Simulation summary

Formula & Space group & Case & Method & Remark & Result \\
\hline
unimolecular decomposition [BH$_{2}$(NiPr$_{2}$)]⁺ → BH$_{2}$ + [NiPr$_{2}$]⁺ (rearranged) in the gas phase & - & - & ωB97M-V//ωB97X-D3(BJ) & not checked against measurements & dissociation energy at 0 K 1.61 eV \\
4H-SiC(11-20)/SiO$_{2}$ interface structure & - & O atom (bonded to 1 H at 1.00 Å, 1 C at 1.49 Å and 1 Si at 1.90 Å; bonded to the added H; 0.6 Å into the amorphous SiO2 from the interface) at an O vacancy with added H (charge +1; 0.7 Å into the amorphous SiO2 from the interface) in a stack & HSE06 ΔSCF & atoms' shifts narrowly missed their lab check; one small model of the interface; the passivant doesn't stay bonded at the defect & core-level O 1s binding-energy shift (relative to the mean line inside the amorphous SiO2 without the defect) 2.23 eV \\
amorphous oxide with a metal composition of In:Ga:Zn = 10:1:1 & - & In atom (bonded to 5 O at 2.06 to 2.28 Å), undefected host, quenched structure no. 7 & LAK on r2SCAN geometries & such values missed their lab check, which had only other elements; a learned potential made the glass & quadrupole coupling C_Q of ¹¹⁵In 217 MHz \\
low-cristobalite SiO$_{2}$(101) carrying 4.9 single (Q³) SiOH groups per 100 Å² & - & reaction O-TaCl4* + H2 → O-TaHCl3* + HCl (co-reactant's ligand exchange; following O-H* + TaCl5 → O-TaCl4* + HCl; the grafted Ta is bonded to one O and one OH of the surface), simulation box cross-sectional area: 1.63 nm2 & r2SCAN+rVV10 & - & highest occupied level of the slab (before the step, relative to vacuum) -7.97 eV; lowest unoccupied level of the slab (before the step, relative to vacuum) -4.62 eV; change in the cell's outward dipole (at the transition state, from the surface before the step) 0.39 e Å \\
Ni$_{3}$Al & #221 & randomly distributed substitutional Al on Ni sites, 8% Ni-site defects, equivalent to 5.8 in every 100 lattice sites, spins initialized ferromagnetically & GGA-PBEsol & - & density 7.33 g/cm³; volume change from the perfect crystal with as many sites (uncertain by 0.5 points or more) 2.2 % \\
aqueous cleavage of the Si-Ge bond of Si(OH)-Ge at a corner of a ten-atom cage cut from silicon and capped with H, as on a (111) face, with Si elsewhere (a cluster model of SiGe) by F⁻ & - & associative pathway, 3 additional explicit waters, etchant concentration 1 mol/L & ωB97M-V/SMD//B3LYP-D4 & this method missed its lab check & Gibbs energy of the reactant complex relative to the separated reactants (25 °C) 19.9 kJ/mol; Gibbs energy of the first transition state relative to the separated reactants (Si-F forms, 25 °C) 38.3 kJ/mol; Gibbs energy of the first intermediate relative to the separated reactants (adduct, 25 °C) 22.4 kJ/mol; Gibbs energy of the second intermediate relative to the separated reactants (with the bond broken and a new group on the center, 25 °C) 20.5 kJ/mol; Gibbs energy of the third transition state relative to the separated reactants (H transfer, 25 °C) 55.6 kJ/mol; Gibbs energy of the product complex relative to the separated reactants (25 °C) -24.6 kJ/mol \\
amorphous oxide with a metal composition of In:Ga:Zn = 2:3:1 & - & Ga atom (bonded to 4 O; 3.90 Å from the defect) at interstitial H (charge -1; as a hydroxyl; nearest metals Zn at 2.3 Å, Ga at 2.5 Å, In at 2.7 Å, In at 3.0 Å and Ga at 3.1 Å) & HSE06 on r2SCAN geometries & such values missed their lab check; a learned potential made the glass; it may ionize in a larger cell; metals trap two of the electrons, and in HSE06 such forms are almost never as stable as charge +1; includes a lasting rearrangement of the glass & quadrupole coupling C_Q of ⁷¹Ga -13.7 MHz \\
pristine surface of amorphous Al$_{2}$O$_{3}$ & - & C atom (bonded to H and 2 C; one of 5 alike) of intact adsorbed aniline, coverage = 0.90/nm2 & PBEsol ΔSCF on r2SCAN+rVV10 geometries & one small patch, and a learned potential made the glass & core-level C 1s binding energy (from the vacuum level of the adsorbate-free surface, calibrated to one measured line) 290.84 eV \\
polar orthorhombic (Pca21) HfO2 with Y on 6.25% of the cation sites and Mo on 3.12% of the cation sites & - & stress-free, one quasi-random Hf29Y2MoO64 cell, uniform polarization reversal through the tetragonal structure & r²SCAN & the same calculation in r2SCAN+rVV10 missed its lab check; real films switch at far lower fields & intrinsic coercive field from the path's steepest slope (forward) 15.9 MV/cm; intrinsic coercive field from the path's steepest slope (backward) 12.4 MV/cm \\
trigonal LiNbO$_{3}$ & - & Ag$_\text{i}$ & HSE & a lower state may be missing; a less sure level; a charge may not be stable; the guest may have taken a host atom's site; this method missed its lab check on levels & emission width at 300 K (electron capture at charge +2) 0.74 eV \\
AlN & #186 & Al-site Co at an a+c mixed threading dislocation (TMD), 1/3⟨11-23⟩ dislocation on (1-100), line parallel to [0001], energetically preferred core among those found, defect–defect distance along the line 10.0 Å & dielectric-dependent r2SCAN hybrid on r2SCAN geometries & the same calculation in r2SCAN missed its lab check in Si; may not be converged with the cell's size & binding energy to the dislocation (positive if they attract, charge -1) 1.13 eV \\
YAl3N4 & Cm & Nb on Y's site, an ordered alloy & r2SCAN with HSE06 band edges & - & highest stable charge 2 e; lowest stable charge 0.00 e \\
reaction SiH3CH3* → SiH2CH3* + H* on Si-terminated MnP-type RhSi(011) (axes b < a < c) precovered with 8.8 CH3 per nm² & - & slab area 1.58 × 10⁻¹⁴ cm² per cell & harmonic transition-state theory on optB88-vdW//rev-vdW-DF2 & the same calculation in rev-vdW-DF2 missed its lab check on clean surfaces' barriers; the layer rearranges into a lower form than its reference; the layer has a lower arrangement that the search missed; the barrier may be too high, as the path starts above the reactants' lowest state; counts from the reactant's rearranged layer; the top may be too high, as its layer is in a higher form than the reactant's; the search may have missed a lower arrangement of the layer & log10 of the forward rate constant in s⁻¹ (200 °C) -4.5; log10 of the forward rate constant in s⁻¹ (300 °C) -2.0; log10 of the forward rate constant in s⁻¹ (400 °C) -0.3 \\
Ga$_{2}$O$_{3}$ in the amorphous state & - & Ga atom (bonded to 5 O; 3.22 Å from the defect) at interstitial H (charge -1; as H on metal; nearest metals Ga at 1.5 Å, Ga at 2.2 Å, Ga at 2.7 Å, Ga at 2.8 Å and Ga at 2.9 Å) & LAK on r2SCAN geometries & such values missed their lab check; a learned potential made the glass; usually not the lowest form at this charge & quadrupole coupling C_Q of ⁷¹Ga -13.2 MHz \\
dissociation of adsorbed SiH$_{3}$N(CH$_{3}$)$_{2}$ into adsorbed SiH$_{2}$N(CH$_{3}$)$_{2}$ and H on CO-precovered Ni/Si-terminated NiSi(111) (8.6 CO/nm²) & - & slab area 1.16 × 10⁻¹⁴ cm² per cell & harmonic transition-state theory on rev-vdW-DF2 & this method missed its lab check on clean surfaces' barriers; the surface itself rearranges; the barrier may be too high, as the path starts above the reactants' lowest state; the layer rearranges into a higher form than its reference, and a lower one may exist; may be too fast, as any rise to the separated fragments isn't counted & log10 of the forward rate constant in s⁻¹ (200 °C) 2.7; log10 of the forward rate constant in s⁻¹ (300 °C) 4.2; log10 of the forward rate constant in s⁻¹ (400 °C) 5.3 \\
zinc-blende InP & - & K$_\text{In}$, q = -2, K relaxed off-site, no electron–phonon scattering, defect density 1e20 cm⁻³ & HSE06 (partly with r2SCAN force constants) + T-matrix and Boltzmann transport & the same calculation in r2SCAN missed its lab check on dopants that give free carriers & mean phonon-defect scattering rate from the mass change alone (0.5 THz) 0.019 ns⁻¹; mean phonon-defect scattering rate from the mass change alone (1 THz) 0.35 ns⁻¹; mean phonon-defect scattering rate from the mass change alone (1.5 THz) 2.3 ns⁻¹; mean phonon-defect scattering rate from the mass change alone (2 THz) 12 ns⁻¹; mean phonon-defect scattering rate from the mass change alone (3 THz) 67 ns⁻¹ \\
wurtzite Al$_{0.67}$Sc$_{0.33}$N(0001) capacitor with short-circuited Pt(111) electrodes & - & 8 cation planes thick, ordered alloy with zigzag chains of the rarer cation, fcc Pt strained to fit the film, abrupt single-domain model, with Sc in place of all the outermost cations at its top interface, at the bottom electrode & TASK on r2SCAN+rVV10 geometries & the same calculation in r2SCAN+rVV10 missed its lab check; includes any change in the interface's bonding & change in the electron barrier on polarization switching (pointing away from the electrode minus toward it) -0.17 eV \\
Mg-doped Ge (Fd-3m, 6.8×10²⁰ cm⁻³, 1.56 at.% substitutional Mg) & - & non-SOC calculation, ordered array of neutral impurities, host at its undoped r2SCAN lattice constants, conduction band edge defined at L & r²SCAN & not checked against measurements & dopant scattering potential for holes (rms matrix element times cell volume, between states 0.55 Å⁻¹ apart and 0.38 eV from the band edge) 160 eV Å³ \\
GaN (P63mc) at a doping level of 2.7×10²¹ cm⁻³ (6.25% substitution of Ga by Hf) & - & regularly spaced neutral dopants, constrained to the pristine r2SCAN cell, no SO coupling & TASK on r2SCAN geometries & the same calculation in HSE06 missed its lab check & calculated change in the band gap on doping (between the host-like band edges) 0.008 eV \\
uncharged 180° DW, SnS-type monolayer PbGeS$_{2}$, top Ge+S, bottom Pb+S & - & started on a row with a lower metal, two walls per 10 cells & r2SCAN+rVV10 & not checked against measurements; the wall may be at a saddle, and functionals differ widely & wall energy (negative if stripes are preferred) 70.46 meV/Å; wall width (from the steepest gradient between rows) 3.7 Å; peak polar displacement between the walls as a share of the uniform layer's 1.06 \\
4H-SiC & #186 & Rh$_\text{i}$, 4H polytype, charge +2, spin 1/2, about Cs symmetry, nucleus: C with 4 Si at 1.91 to 2.01 Å and 1 Rh at 2.20 Å, 2.2 Å from the atom with the most spin, mean of 2 alike & r2SCAN on HSE06 geometries & in a test radical the isotropic part was over 25% off the all-electron value & isotropic ¹³C hyperfine coupling a 9.79 MHz; axial ¹³C hyperfine coupling b (A∥ = a + 2b) 2.01 MHz \\
CF$_{3}$CHO* dissociation to CF$_{3}$CO* + H* at the (100) surface of rhodium & - & - & r2SCAN+rVV10//rev-vdW-DF2 & the same calculation in rev-vdW-DF2 missed its lab check & activation barrier from the adsorbed reactant 0.08 eV; energy of the transition state relative to the gas-phase reactant -1.85 eV \\
single interstitial Nb atom in a-InGaZnO$_{4}$ & - & +5 charge state, average over supercells & r²SCAN & a learned potential made the glass & Bader charge of Nb (at the start of migration) 2.86 e; net spin moment (at the start of migration) 0.0 μB; distance from Nb to its nearest atom (at the start of migration) 1.84 Å; strain energy of the glass (at the start of migration) 9.82 eV \\
gas-phase abstraction Rh(MeCp)(chd) + F → Rh(cyclo[C(CH2)CHCHCHCH])(chd) + HF & - & chd: 1,3-cyclohexadiene & ωB97X-D3(BJ) & - & Hirshfeld charge on the Rh in the first product 0.33 e; F-H distance (new bond in the second product) 0.93 Å; F-H Mayer bond order (new bond in the second product) 0.97; Hirshfeld charge on the F in the second product -0.22 e \\
B1 MgO & - & Na$_\text{Mg}$, charge 0, spin 1/2, about Cs symmetry, nucleus: O with 5 Mg at 2.02 to 2.12 Å and 1 Na at 2.21 Å, 3.09 Å from the atom with the most spin & r2SCAN on HSE06 geometries & HSE06, which gave the structure, may spread the hole too far; its structure isn't quite that of the measured centre; in a test radical the isotropic part was over 25% off the all-electron value & isotropic ¹⁷O hyperfine coupling a -5.01 MHz; axial ¹⁷O hyperfine coupling b (A∥ = a + 2b) -7.81 MHz \\
amorphous ternary oxide containing gallium and zinc in a mole ratio of 1 to 1 & - & O atom (bonded to 2 Ga and 1 Zn at 1.81 to 1.95 Å) (the higher in coupling of 2 such), undefected host, quenched structure no. 7 & r2SCAN with semicore states & such values missed their lab check; a learned potential made the glass & quadrupole coupling C_Q of ¹⁷O 5.22 MHz \\
reaction Ru(C6H6)(chd)* → Ru(cyclo[CH2CHCHCHCHCH])(C6H6)* + H* on Al-terminated RuAl(100) precovered with 4.3 C2H5 per nm² & - & 1.61 nm² cell, chd: 1,3-cyclohexadiene & optB88-vdW//rev-vdW-DF2 & the same calculation in rev-vdW-DF2 missed its lab check on clean surfaces' barriers & activation barrier from the adsorbed reactant 1.04 eV; energy of the transition state relative to the gas-phase reactant 0.30 eV; energy of the transition state less that on the clean surface, both relative to the gas 0.26 eV \\
the reaction ZrCp2Cl2(g) + 9/2 SiH2I2(g) → ZrSi2(s) + 2 CpH(g) + 3/2 SiI4(g) + SiCl2(g) + 2 H2(g) + 3 HI(g) & - & - & RPBE//rev-vdW-DF2 & this method missed its lab check, putting depositions too far uphill & electronic reaction energy 4.78 eV; reaction free energy with each gas at 1 bar (200 °C) 2.28 eV; reaction free energy with each gas at 1 bar (300 °C) 1.80 eV; reaction free energy with each gas at 1 bar (400 °C) 1.33 eV \\
the gas-phase reaction AuMe3(PF3) → AuMe3 + PF3 & - & - & a collision-limit estimate on CCSD(T)//PBE0-D3(BJ) & not checked against measurements & log10 of an upper bound on the high-pressure rate constant in s⁻¹ (200 °C) 7.2; log10 of an upper bound on the high-pressure rate constant in s⁻¹ (300 °C) 9.2; log10 of an upper bound on the high-pressure rate constant in s⁻¹ (400 °C) 10.6 \\
near-interface N_O in an a-Al$_{2}$O$_{3}$/a-InGa$_{3}$Zn$_{2}$O$_{8}$ stack & - & 0.2 Å from interface 1 in a-InGa$_{3}$Zn$_{2}$O$_{8}$, coordinated by 1 Al, 1 Ga and 1 Zn & HSE & one site in one model; a nearby site is lower; a lower state of another sort isn't counted; includes a wider rearrangement of the stack; not converged with the cell's size; this method missed its lab check & transition level above valence band of amorphous Al2O3 (+3/+2) 1.50 eV; transition level below conduction band of amorphous Al2O3 (+3/+2) 3.94 eV \\
V_O in a TiN(001)-electrode stack of amorphous Al$_{2}$O$_{3}$ & - & in amorphous Al$_{2}$O$_{3}$, 3.8 Å from the outermost electrode layer at interface 1, site with 3 Al nearest neighbours, areal density 8.6×10¹³ cm⁻² & HSE & one site in one model; includes a wider rearrangement of the stack; not checked against measurements & scavenging energy to move this site's O into the electrode (negative if favourable) (on an inner site of the electrode's N, which is pushed towards the interface or into it) 5.51 eV \\
hydroxyl-covered anatase TiO$_{2}$(001) with a terminal OH density of 4.7 × 10¹⁴ cm⁻² & - & C atom (bonded to H, C and N; 1.2 Å above the adsorbate-free surface's top heavy atom) of intact adsorbed imidazole, coverage = 0.78/nm2 & HSE06 ΔSCF on r2SCAN+rVV10 geometries & not checked against measurements; the real surface's full reconstruction is left out & core-level C 1s binding-energy shift (relative to C bonded to H, C and N in gaseous imidazole, 1.37 and 1.37 Å from its heavy neighbours) 0.35 eV \\